DFT results

rhombohedral Dy6SeO12 (#148)
functional: r²SCAN shifted to the HSE06 gap
remark: 4f levels left out
onset of direct absorption at 1 per μm: 3.92 eV
computed onset above band gap: 0.16 eV
onset of direct absorption at 10 per μm: 5.52 eV
direct absorption at 589 nm: 0.00 per μm
efficiency of an ideal solar cell 0.5 μm thick by direct absorption: 0.1 %

triclinic C5H13N3O4S (#2)
functional: r²SCAN+rVV10 shifted to the HSE06 gap
onset of direct absorption at 1 per μm: 4.40 eV
computed onset above band gap: 0.20 eV
onset of direct absorption at 10 per μm: 4.40 eV
direct absorption at 589 nm: 0.00 per μm
efficiency of an ideal solar cell 0.5 μm thick by direct absorption: 0.0 %

tetragonal La2Pt2O5 (#84)
functional: r²SCAN shifted to the HSE06 gap
onset of direct absorption at 1 per μm: 3.47 eV
computed onset above band gap: 0.22 eV
onset of direct absorption at 10 per μm: 3.60 eV
direct absorption at 589 nm: 0.00 per μm
efficiency of an ideal solar cell 0.5 μm thick by direct absorption: 1.5 %

RbZnCl3 (Cmc21)
functional: r²SCAN+rVV10 shifted to the HSE06 gap
onset of direct absorption at 1 per μm: 5.90 eV
computed onset above band gap: 0.05 eV
onset of direct absorption at 10 per μm: 6.49 eV
direct absorption at 589 nm: 0.00 per μm
efficiency of an ideal solar cell 0.5 μm thick by direct absorption: 0.0 %

rhombohedral BaNi(CO3)2 (#148)
functional: r²SCAN+U shifted to the HSE06 gap
onset of direct absorption at 1 per μm: 5.48 eV
computed onset above band gap: 0.23 eV
onset of direct absorption at 10 per μm: 6.32 eV
direct absorption at 589 nm: 0.00 per μm
efficiency of an ideal solar cell 0.5 μm thick by direct absorption: 0.0 %

orthorhombic LiAgS (#67)
functional: r²SCAN shifted to the HSE06 gap
onset of direct absorption at 1 per μm: 3.32 eV
computed onset above band gap: 0.68 eV
onset of direct absorption at 10 per μm: 3.81 eV
direct absorption at 589 nm: 0.00 per μm
efficiency of an ideal solar cell 0.5 μm thick by direct absorption: 1.6 %

monoclinic V3OF11 (#4)
functional: r²SCAN+U+rVV10 shifted to the HSE06 gap
onset of direct absorption at 1 per μm: 3.59 eV
computed onset above band gap: 0.03 eV
onset of direct absorption at 10 per μm: 4.12 eV
direct absorption at 589 nm: 0.00 per μm
efficiency of an ideal solar cell 0.5 μm thick by direct absorption: 0.9 %

Dion–Jacobson CsNdTa2O7 (#123)
functional: r²SCAN shifted to the HSE06 gap
remark: 4f levels left out
onset of direct absorption at 1 per μm: 4.87 eV
computed onset above band gap: 1.22 eV
onset of direct absorption at 10 per μm: 5.71 eV
direct absorption at 589 nm: 0.00 per μm
efficiency of an ideal solar cell 0.5 μm thick by direct absorption: 0.0 %